DFT results

1. monoclinic HfO2 (space group P21/c), In on Hf's site next to Ta on Hf's site, in its lowest form at each charge: HSEsol (remark: not checked against measurements) (0/-) CTL above the VBM 4.85 eV, pressure coefficient of the (0/-1) transition level relative to the valence band maximum 28 meV/GPa, rate of change with pressure of EC − ET for the (0/-1) level -17 meV/GPa
2. rocksalt CaO with 4 Ca replaced by Zn in a supercell of 16 formula units, stress-free SQS, one configuration, sp. gr. Cm, pseudocubic c ≥ b ≥ a: DFT-LDA (remark: the same calculation in PBEsol on the r2SCAN+rVV10 structure missed its lab check; functionals give different space groups) ion-clamped dielectric constant in the a direction 4.21, electronic dielectric constant ε∞ along b 4.21, optical-frequency dielectric constant for E ∥ c 4.19